DFT results

lithium peroxide in P-6m2 | DFT (r2SCAN) | a 3.087 angstrom | cell length c 3.933 angstrom | calculated density 2.347 g/cm³ | mean distance to the closest neighbouring atom 1.789 angstrom | min. Li–1NN distance 1.940 angstrom | maximum distance from Li to its first-shell neighbors 2.148 angstrom; vs measured: LiO (P63/mmc): density = 2.31 g/cm³
N2SiSr in Cmce | DFT (PBEsol) (remark: without LO-TO splitting) | highest-frequency Γ mode without LO–TO splitting 1075 cm⁻¹
Ag2SnTe3 in Cmc2_1 | DFT (r2SCAN) | volume per atom 34 Å³/atom
ScZr4 in I4/m | DFT-LDA | density of states within about 0.2 eV of the Fermi energy 1.373 states/eV per atom
BaSiF6 in Fm-3m | vdW-DF-cx | calculated lowest direct bandgap 6.966 eV
MgCdS2 in R3m, -1.5% biaxial strain in the (0001) plane | hybrid DFT (HSE06) | calculated Eg 3.0 eV
AuNb6Ta in Pm-3 | DFT (PBEsol) | lowest ω_opt(Γ) (< 0 if imaginary) 95.76 cm⁻¹
AsGeMo in P4/nmm | DFT (PBEsol) | volume per atom 16 Å³/atom
InNiCu2Sn8 in I4/mmm | optB86b-vdW | density of states within about 0.4 eV of the Fermi energy 0.478 states/eV per atom
ordered SnS0.25Se0.75 in R-3m | DFT (r2SCAN) (remark: without LO-TO splitting) | highest-frequency Γ mode without LO–TO splitting 202 cm⁻¹
Sr2SnO4 in P21/m | DFT (PBEsol) (remark: without LO-TO splitting) | highest-frequency Γ mode without LO–TO splitting 695 cm⁻¹
ordered InP0.4As0.4Sb0.2 in Cm, uniaxial [100] strain of +1.6% | DFT (r2SCAN) (remark: doubtful: the gap is so narrow that the bands may be crossed or inverted) | calculated Eg 0.1 eV
AlIrTiZn in F-43m | evGW@r2SCAN | calculated Eg 0.7 eV
Al2Au2InNiTi3 in Amm2 | DFT (PBEsol) | heat of formation -0.5 eV/atom
Al2Fe7 in P-3m1 | MEAM (force field) (remark: without LO-TO splitting) | highest-frequency Γ mode without LO–TO splitting 348 cm⁻¹
Sn2STe3 in P-3m1, on the lattice of Mo2STe3 | rVV10 (remark: without LO-TO splitting) | highest-frequency Γ mode without LO–TO splitting 344 cm⁻¹